Computed values

Compound, Space group, System, Theory, Formation energy with Fermi level at valence band top (charge +1) [eV], Formation energy with Fermi level at valence band top (charge 0) [eV], Formation energy with Fermi level at valence band top (charge -1) [eV]
C8H12Br2O4, P21/c, "missing Br atom (VBr), chemical potentials set by the host's decomposition products", r2SCAN+rVV10 with HSE06 band edges, -0.70, 1.11, 5.50